DFT results

| Crystal | Case | Method | Isotropic ¹⁴N hfcc [MHz] | ¹⁴N anisotropic hyperfine constant b (A∥ = a + 2b) [MHz] | CQ(¹⁴N) [MHz] | η_EFG | Voronoi spin population of the atom [electrons] | Site-projected net spin of s character (PAW sphere) [electrons] |
|---|---|---|---|---|---|---|---|---|
| aluminum nitride | Y_{Al}–N_{i}, charge +2, spin 1/2, about C1 symmetry, nucleus: N with 4 Al at 1.82 to 1.91 Å, 3.33 Å from the atom with the most spin | DFT-HSE06 | 5.32 | 1.61 | -0.43 | 0.68 | 0.028 | 0.002 |